First-principles data

Pd4Al3Ga3 in P2/m, 1 + 1 superlattice
functional: SOGGA
theoretical band gap: 0.00 eV